Computed values

Crystal  Space group  Method  Result
ordered Ag$_6$Si$_{0.5}$Ge$_{0.5}$SO$_8$  I-4m2  DFT-r2SCAN  calculated density 6.483 g/cc; average nearest-neighbor distance ⟨d$_{NN}$⟩ 1.844 angstrom; lattice constant a 6.953 angstrom; lattice parameter c 18.18 angstrom; mean interatomic distance between silicon and its 4 nearest neighbouring atoms 1.645 angstrom; mean interatomic distance between germanium and its 4 nearest neighbouring atoms 1.767 angstrom
MgNiPd$_3$Ag$_4$  Imm2  DFT-r2SCAN  calculated density 9.859 g/cc; average nearest-neighbor distance ⟨d$_{NN}$⟩ 2.724 angstrom; lattice constant a 4.006 angstrom; b-axis length 8.345 angstrom; lattice parameter c 8.400 angstrom; mean interatomic distance between palladium and its 12 nearest neighbouring atoms 2.795 angstrom
CuFeCoSnGe  Pmma  DFT-PBEsol  calculated density 8.915 g/cc; average nearest-neighbor distance ⟨d$_{NN}$⟩ 2.465 angstrom; lattice constant a 5.158 angstrom; b-axis length 3.731 angstrom; lattice parameter c 7.155 angstrom; mean interatomic distance between germanium and its 6 nearest neighbouring atoms 2.413 angstrom
MnAsSe$_2$S$_2$  P-1  r2SCAN+rVV10  calculated density 4.689 g/cc; average nearest-neighbor distance ⟨d$_{NN}$⟩ 2.395 angstrom; lattice constant a 6.155 angstrom; b-axis length 6.959 angstrom; lattice parameter c 7.025 angstrom; mean interatomic distance between selenium and its 3 nearest neighbouring atoms 2.515 angstrom
ordered MgTe$_{0.25}$Se$_{0.75}$  Pm-3m  DFT-HSE06  calculated density 4.393 g/cc; average nearest-neighbor distance ⟨d$_{NN}$⟩ 2.794 angstrom; lattice constant a 5.588 angstrom; mean interatomic distance between selenium and its 6 nearest neighbouring atoms 2.794 angstrom; mean interatomic distance between tellurium and its 6 nearest neighbouring atoms 2.794 angstrom
PtCoRh$_4$Al$_6$  Amm2  DFT-PBEsol  calculated density 8.773 g/cc; average nearest-neighbor distance ⟨d$_{NN}$⟩ 2.532 angstrom; lattice constant a 6.223 angstrom; b-axis length 4.096 angstrom; lattice parameter c 12.29 angstrom; mean interatomic distance between cobalt and its 8 nearest neighbouring atoms 2.520 angstrom
VSeSN3Cl2  P-1  r2SCAN+D3(BJ)  calculated density 3.066 g/cc; average nearest-neighbor distance ⟨d$_{NN}$⟩ 1.809 angstrom; lattice constant a 5.654 angstrom; b-axis length 7.052 angstrom; lattice parameter c 7.721 angstrom; mean interatomic distance between sulfur and its 2 nearest neighbouring atoms 1.557 angstrom
ordered ScCu$_2$Al$_{2.5}$Ga$_{0.5}$  Cmmm  DFT-r2SCAN  calculated density 4.898 g/cc; average nearest-neighbor distance ⟨d$_{NN}$⟩ 2.572 angstrom; lattice constant a 5.199 angstrom; b-axis length 8.959 angstrom; lattice parameter c 7.987 angstrom; mean interatomic distance between aluminum and its 8 nearest neighbouring atoms 2.544 angstrom
ordered Hf$_{0.5}$Ti$_{0.5}$Ir$_2$Ga  Cmmm  DFT-r2SCAN  calculated density 15.75 g/cc; average nearest-neighbor distance ⟨d$_{NN}$⟩ 2.697 angstrom; lattice constant a 5.846 angstrom; b-axis length 6.988 angstrom; lattice parameter c 5.857 angstrom; mean interatomic distance between titanium and its 12 nearest neighbouring atoms 2.765 angstrom
Al$_7$P$_4$Sb$_2$As  P1  DFT-r2SCAN  calculated density 3.244 g/cc; average nearest-neighbor distance ⟨d$_{NN}$⟩ 2.420 angstrom; lattice constant a 6.965 angstrom; b-axis length 6.976 angstrom; lattice parameter c 6.978 angstrom; mean interatomic distance between antimony and its 4 nearest neighbouring atoms 2.630 angstrom
PbCd$_3$Se$_4$  Cm  DFT-r2SCAN  calculated density 6.066 g/cc; average nearest-neighbor distance ⟨d$_{NN}$⟩ 2.674 angstrom; lattice constant a 15.57 angstrom; b-axis length 4.418 angstrom; lattice parameter c 7.185 angstrom; lattice parameter β (conventional cell) 107.6 °
LiBaBiI$_3$Cl$_3$  P1  DFT-PBEsol  calculated density 4.563 g/cc; average nearest-neighbor distance ⟨d$_{NN}$⟩ 2.745 angstrom; lattice constant a 7.004 angstrom; b-axis length 7.013 angstrom; lattice parameter c 7.030 angstrom; mean interatomic distance between chlorine and its 3 nearest neighbouring atoms 2.752 angstrom